Formula; Symmetry; Method; Result
Ga2CuAsS2; I-4m2, tetragonal; r²SCAN; volume 20.0 Å³/atom
BaHf4P6O24; R-3, rhombohedral; r²SCAN; isochoric specific heat at 298 K 0.405 J/(g K)
Ba4SrTe5 (barium strontium telluride); I4/mmm, tetragonal; HSE06; "electronic permittivity 5.28; refractive index 2.30; birefringence 0.001; reflectance below the gap 0.155; electronic polarisability 59.0 Å³ per formula unit"
LiB2N2H11; P21/c, monoclinic; r²SCAN+rVV10; "mean phonon frequency (Li) 335 cm-1; mean phonon frequency (B) 642 cm-1; mean phonon frequency (N) 591 cm-1; mean phonon frequency (H) 1529 cm-1"